DFT results

Compound & Symmetry & System & Functional & Result & lab value \\
\hline
MgS2 (magnesium sulfide) & Pa-3, #205 & (001) in-plane biaxial strain of -1% & PET-OMAD-S (machine-learned potential) & average κL at 300 K 9.545 W m⁻¹ K⁻¹; lattice thermal conductivity (κxx + κyy + κzz)/3 at 300 K with one isotope per element 9.721 W m⁻¹ K⁻¹ & - \\
ZnSe (zinc selenide) & R3m, #160 & - & DFT-r2SCAN & average κL at 300 K 14.03 W m⁻¹ K⁻¹; lattice thermal conductivity κ⊥ (normal to c) at 300 K 14.60 W m⁻¹ K⁻¹; lattice thermal conductivity (κxx + κyy + κzz)/3 at 300 K with one isotope per element 14.85 W m⁻¹ K⁻¹ & ZnSe (F-43m): thermal conductivity 18 W/(m K) (300 K, CVD material); ZnSe (sphalerite, F-43m): thermal conductivity 19 W/(m K) \\